Computed values

We ran DFT-r2SCAN on tetragonal Pd8Se [I4/mmm, tetragonal] (remark: with most of the surface rearranged) and found that its elongation of the equilibrium shape is 1.01, its mean surface energy of the equilibrium shape is 1.16 J/m², its formation energy of a 5 nm particle is 0.115 eV per atom, its sphericity of the equilibrium shape is 0.96 and its share of the equilibrium shape on {001} is 0.3 %. We ran DFT-r2SCAN on Hf2N [P42/mnm] and found that its elongation of the equilibrium shape is 1.04, its flatness of the equilibrium shape is 1, its share of the equilibrium shape on its main form of face is 48 %, its mean surface energy of the equilibrium shape is 2.22 J/m², its formation energy of a 5 nm particle is -1.078 eV per atom and its sphericity of the equilibrium shape is 0.94. We ran DFT-r2SCAN on triclinic Ir2Co13 [P-1, triclinic] and found that its elongation of the equilibrium shape is 1.01, its flatness of the equilibrium shape is 1.01, its mean surface energy of the equilibrium shape is 2.41 J/m², its formation energy of a 5 nm particle is 0.243 eV per atom and its sphericity of the equilibrium shape is 0.93. When Ti3AlC [Pm-3m] is calculated with DFT-r2SCAN, the elongation of the equilibrium shape is 1, the flatness of the equilibrium shape is 1, the share of the equilibrium shape on its main form of face is 65 %, the mean surface energy of the equilibrium shape is 2.272 J/m², the formation energy of a 5 nm particle is -0.397 eV per atom and the sphericity of the equilibrium shape is 0.92. We ran r2SCAN+rVV10 on Ag2S [Cmcm] (remark: with most of the surface rearranged) and found that its elongation of the equilibrium shape is 1.14, its flatness of the equilibrium shape is 1.04, its share of the equilibrium shape on its main form of face is 37 %, its mean surface energy of the equilibrium shape is 0.54 J/m², its formation energy of a 5 nm particle is -0.025 eV per atom and its sphericity of the equilibrium shape is 0.91. When tetragonal GaZr2Sb3 [P-4m2, tetragonal] is calculated with r2SCAN+rVV10, the elongation of the equilibrium shape is 1, the flatness of the equilibrium shape is 1.23, the share of the equilibrium shape on its main form of face is 25 %, the mean surface energy of the equilibrium shape is 1.24 J/m², the formation energy of a 5 nm particle is -0.469 eV per atom and the sphericity of the equilibrium shape is 0.95. When cubic ZnAuTi6 [Pm-3, cubic] is calculated with r2SCAN+rVV10, the elongation of the equilibrium shape is 1, the flatness of the equilibrium shape is 1, the mean surface energy of the equilibrium shape is 2.26 J/m², the formation energy of a 5 nm particle is 0.028 eV per atom and the sphericity of the equilibrium shape is 0.97. When tetragonal In2SbAs [P-4m2, tetragonal] is calculated with r2SCAN+rVV10, the elongation of the equilibrium shape is 1, the flatness of the equilibrium shape is 1, the share of the equilibrium shape on its main form of face is 64 %, the mean surface energy of the equilibrium shape is 0.60 J/m², the formation energy of a 5 nm particle is -0.106 eV per atom and the sphericity of the equilibrium shape is 0.92.